According to HSE06 + spin-orbit coupling, ordered Hf0.5Ti0.5Se2 (P2/m, #10) has a carrier concentration n = p in the undoped material at 300 K of 6.8e+16 per cm³, a carrier concentration n = p in the undoped material at 600 K of 3.6e+18 per cm³ and a carrier concentration n = p in the undoped material at 900 K of 2e+19 per cm³.

At the HSE06 + spin-orbit coupling level, CuSbAs2 (I-42d, #122) shows a carrier concentration n = p in the undoped material at 300 K of 1.2e+19 per cm³, a carrier concentration n = p in the undoped material at 600 K of 2.7e+19 per cm³ and a carrier concentration n = p in the undoped material at 900 K of 5.3e+19 per cm³.

According to r²SCAN + spin-orbit coupling, Os3MgB4 (Cmcm, #63) (remark: The undoped crystal's own electrons and holes change the coefficient by 10 μV/K or more up to 10²¹ per cm³ at 300 K, up to 10²¹ at 600 K and up to 10²¹ at 900 K, and the second set's often at heavier doping and lower temperature too. Those values, of which some even have their sign reversed, hang on the overlap, and on giving electrons and holes the same relaxation time. r2SCAN can close a real gap. HSE06 gives these bands no gap) has a carrier concentration n = p in the undoped material at 300 K of 6.1e+21 per cm³, a carrier concentration n = p in the undoped material at 600 K of 6.1e+21 per cm³ and a carrier concentration n = p in the undoped material at 900 K of 6.2e+21 per cm³.

According to HSE06 + spin-orbit coupling, TiBi3Ag3S8 (R-3m, #166) has a carrier concentration n = p in the undoped material at 600 K of 1.4e+16 per cm³ and a carrier concentration n = p in the undoped material at 900 K of 6.7e+17 per cm³.

According to r²SCAN + spin-orbit coupling, ZnAg2SiTe4 (I-4, #82) (remark: The undoped crystal's own electrons and holes change the coefficient by 10 μV/K or more up to 10¹⁸ per cm³ at 900 K, and the second set's often at heavier doping and lower temperature too. Those values hang on the gap, and on giving electrons and holes the same relaxation time. r2SCAN usually makes a gap too narrow. HSE06 gives these bands a gap of 1.38 eV) has a carrier concentration n = p in the undoped material at 600 K of 1.6e+15 per cm³ and a carrier concentration n = p in the undoped material at 900 K of 1.1e+17 per cm³.

According to r²SCAN + spin-orbit coupling, ThGeS (I4/mmm) (remark: The undoped crystal's own electrons and holes change the coefficient by 10 μV/K or more up to 10²¹ per cm³ at 300 K, up to 10²¹ at 600 K and up to 10²¹ at 900 K, and the second set's often at heavier doping and lower temperature too. Those values hang on the overlap, and on giving electrons and holes the same relaxation time. r2SCAN can close a real gap. HSE06 gives these bands no gap) has a carrier concentration n = p in the undoped material at 300 K of 8.9e+20 per cm³, a carrier concentration n = p in the undoped material at 600 K of 9.1e+20 per cm³ and a carrier concentration n = p in the undoped material at 900 K of 9.8e+20 per cm³.

At the r²SCAN + spin-orbit coupling level, SnPtS (Pca2_1, #29) (remark: The undoped crystal's own electrons and holes change the coefficient by 10 μV/K or more up to 10¹⁹ per cm³ at 900 K, and the second set's often at heavier doping and lower temperature too. Those values hang on the gap, and on giving electrons and holes the same relaxation time. r2SCAN usually makes a gap too narrow. HSE06 gives these bands a gap of 1.03 eV) shows a carrier concentration n = p in the undoped material at 600 K of 4.9e+16 per cm³ and a carrier concentration n = p in the undoped material at 900 K of 1.4e+18 per cm³.

According to r²SCAN + spin-orbit coupling, ordered W0.75Mo0.25Se2 (P-6m2, #187) (remark: The undoped crystal's own electrons and holes change the coefficient by 10 μV/K or more up to 10¹⁸ per cm³ at 900 K, and the second set's often at heavier doping and lower temperature too. Those values hang on the gap, and on giving electrons and holes the same relaxation time. r2SCAN usually makes a gap too narrow. HSE06 gives these bands a gap of 1.31 eV) has a carrier concentration n = p in the undoped material at 600 K of 8.5e+15 per cm³ and a carrier concentration n = p in the undoped material at 900 K of 4.2e+17 per cm³.